Calculated properties

According to PBE, Ge₃C (P6₃mc, #186) has a formation energy per atom of 0.56 eV per atom.

According to PBE, Zr2HfO6 (P-3m1) has a formation energy per atom of -3.42 eV per atom.

According to PBE+U, Sr3NiNb2O9 (P-3m1) has a formation energy per atom of -3.03 eV per atom.

According to LDA, Sb₃B₅N₈ (P3m1, #156) has a formation energy per atom of -0.03 eV per atom.

According to PET-OMat-S (machine-learned potential), MnNiP (Pnma) has a formation energy per atom of -0.58 eV per atom.

At the PBEsol level, HfTi₆C₂N₅ (R3m, #160) shows a formation energy per atom of -1.66 eV per atom.

At the MACE-MPA-0 (machine-learned potential) level, CaZn₅O₆ (P3m1, #156) shows a formation energy per atom of -1.75 eV per atom.

According to PBE, Mg₂PI (P3m1, #156) has a formation energy per atom of -0.82 eV per atom.